Simulation summary

B3LYP-D4/C-PCM gives the first transition state in the aqueous cleavage of the B-O bond of [B(OH)F2-OSiH3]⁻ (a cluster model of borosilicate glass) by HF2⁻ (3 further explicit waters, etchant at 1 mol/L, dissociative path; at this point: B-O breaks and H transfer) (remark: continuum solvation is poor at so high a charge) a r(B–O_leaving) of 2.264 Å and an unsigned wavenumber of the imaginary mode of 77 cm⁻¹.
optB88-vdW//PBE0-D3(BJ) gives the gas-phase reaction Nb2Br10 → 2 NbBr5 (remark: not checked against measurements) an enthalpy change of dissociation at 298 K of 47.9 kJ/mol.
RPBE//r2SCAN+rVV10 predicts that the reaction Hf(NMe2)4 → Hf(NMe2)3* + NMe2* (dissociative adsorption) on InP(110) surface, no adsorbates or surface termination groups (1.47 nm² cell) (remark: r2SCAN+rVV10 missed its lab check on barriers; a lower path may exist; the saddle may be that of another motion) has an activation barrier from the adsorbed state of 0.74 eV, a transition-state energy relative to the separated reactants of 1.24 eV, a backward reaction barrier of -0.01 eV and an overall energy barrier (largest rise from any state to a later one) of 1.25 eV.
harmonic transition-state theory on rev-vdW-DF2 gives the surface reaction MoO(OH)Br$_2$* + H* → MoOBr$_2$* + H$_2$O* on the Si-terminated Mo$_3$Si(110) surface (remark: this method missed its lab check on barriers) a log10 of the forward rate constant in s⁻¹ at 200 °C, per site at unit coverages of -2.4, a log10 of the forward rate constant in s⁻¹ at 300 °C, per site at unit coverages of 0.5, a log10 of the forward rate constant in s⁻¹ at 400 °C, per site at unit coverages of 2.5 and a base-10 logarithm of the per-site reverse rate constant in s⁻¹ at 300 °C and unit coverages of 2.1.